Relaxed structures from a DFT study of the aqueous cleavage of the Sn-N bond of Sn(OH)3-NHSn(OH)3 (a cluster model of the oxidised surface of a nitride of Sn) by HF with H3O⁺; 3 further explicit waters, its parts already together

They can include metastable forms and fragments. Learned potentials proposed many of the starting structures.

The products' complex (1 F, 17 H, 1 N, 10 O and 2 Sn atoms, charge +1, singlet), relaxed in B3LYP-D4 in a continuum of water:
31
pbc="F F F"
O -0.433 -2.119 2.845
Sn 0.908 -1.393 1.514
O 2.519 -1.213 2.726
O 0.179 0.607 1.947
N 1.588 -3.416 0.916
Sn -0.801 1.861 -1.719
O -2.377 3.397 -1.261
O -0.021 2.316 0.1
O 1.845 -0.625 -0.136
F 0.256 3.374 -2.524
O -1.893 0.418 -0.763
O -1.721 1.479 -3.465
O -0.725 -1.653 0.093
O 0.843 0.532 -2.111
H 0.009 -2.316 3.687
H 2.417 -0.468 3.338
H 0.107 1.295 1.173
H 1.066 -3.766 0.106
H -1.418 2.087 -4.157
H 2.581 -3.412 0.659
H 2.682 -0.197 0.102
H 1.246 0.036 -1.278
H 0.677 -0.132 -2.802
H 1.468 -4.095 1.674
H -2.649 0.13 -1.299
H -1.427 -2.229 0.439
H -0.664 0.621 2.43
H -2.574 3.508 -0.313
H -1.196 -0.794 -0.261
H -3.233 3.258 -1.703
H 0.742 2.911 0.043

The reactants' complex (1 F, 17 H, 1 N, 10 O and 2 Sn atoms, charge +1, singlet), relaxed in B3LYP-D4 in a continuum of water:
31
pbc="F F F"
O -0.599 2.08 -3.349
Sn 0.061 1.477 -1.552
O -1.514 -0.037 -1.615
O -1.381 2.598 -0.403
N 0.801 0.816 0.363
Sn 0.474 -1.155 1.221
O 1.489 -1.907 -0.392
O 1.961 -1.023 2.565
O 0.087 -3.144 2.204
F -2.05 1.63 1.72
O -0.774 -0.205 2.746
O -1.322 -1.577 0.345
O 1.255 -0.209 -2.345
O 1.562 2.822 -1.576
H 0.867 -3.581 2.588
H -1.499 -0.569 -2.429
H -2.173 2.858 -0.903
H 1.821 0.904 0.278
H -1.512 -0.706 -0.817
H 2.767 -1.441 2.22
H -0.371 -3.809 1.66
H -1.333 0.586 2.355
H -1.407 1.617 -3.622
H 0.54 1.519 1.063
H -0.282 0.136 3.512
H 1.526 3.371 -2.375
H -2.069 -1.511 0.96
H 1.402 -0.943 -1.646
H 2.131 0.043 -2.685
H 1.241 -2.819 -0.611
H -1.701 2.177 0.518
